First-principles data

HfO2 (space group Pca21), La on Hf's site next to Sc on Hf's site | HSE06 hybrid DFT | binding energy (positive if they attract) (Fermi level at mid-gap) -0.11 eV | binding energy (positive if they attract) (Fermi level at the conduction band's bottom) -0.11 eV
scandium niobium iridium antimonide ScNbIr2Sb2 (space group Pmn21), (001) face, outermost layer half a layer of Ir, subsurface Ir and NbSb and, on the other side, outermost layer half a layer of Ir, subsurface ScSb | r2SCAN meta-GGA | mean surface energy 1.94 J/m² | mean tensile surface stress averaged over directions 1.1 N/m
Ag2Zn0.25Fe0.75SiS4 (space group Pc), disordered solid solution | HSE06 hybrid DFT | calculated band gap 2.9 eV
La3Y2Mg3 intermetallic (space group Immm), (011) face, outermost layer half a layer of Mg, subsurface La and Y | r2SCAN meta-GGA | tensile surface stress averaged over directions 0.6 N/m